Calculations on a sheet of Al2Si2P3Br3 (P31m) (4 layers) with HSE06+D3 yield a cleavage energy of 0.2 J m⁻².
With r2SCAN+D3(BJ), we obtain for a sheet of 1T-PdSe2 (P-3m1) (1 layer) a cleavage energy of 0.6 J m⁻².
Calculations on a 2D sheet of neptunium triiodide (Cmcm, orthorhombic) (2-layer stack) with rVV10 yield a cleavage energy of 0.3 J m⁻².
Calculations on a 2D sheet of 3R-indium monoselenide (1-layer slab) with MACE-MPA-0+D3(BJ) (machine-learned potential) yield a cleavage energy of 0.3 J m⁻².
With r2SCAN+D3(BJ), we obtain for a 2D sheet of Sb4STe5 (C2/m, monoclinic) (2-layer stack) a cleavage energy of 0.3 J m⁻².
With r2SCAN+rVV10, we obtain for a 2D sheet of germanium telluride (P2_12_12_1, orthorhombic) (2-layer stack) a cleavage energy of 0.3 J m⁻².
Calculations on a 2D sheet of GeSeTe (Pmm2, orthorhombic) (2-layer stack) with r2SCAN+D3(BJ) yield a cleavage energy of 0.4 J m⁻².
With MACE-MPA-0+D3(BJ) (machine-learned potential), we obtain for a 2D sheet of InGaSTe (P-3m1, trigonal) (1-layer slab) a cleavage energy of 0.4 J m⁻².
With PET-MAD-S 1.6+D3(BJ) (machine-learned potential), we obtain for a 2D sheet of InSeF (C2/m, monoclinic) (2-layer stack) a cleavage energy of 0.3 J m⁻².
With rVV10, we obtain for a 2D sheet of NbV3Te8 (R-3m, rhombohedral) (2-layer stack) a cleavage energy of 0.4 J m⁻².
With HSE06+D3, we obtain for a 2D sheet of ScSeCl (Pmmn, orthorhombic) (3-layer stack) a cleavage energy of 0.2 J m⁻².
With rev-vdW-DF2, we obtain for a 2D sheet of SiAsS (P-1, triclinic) (2-layer stack) a cleavage energy of 0.3 J m⁻².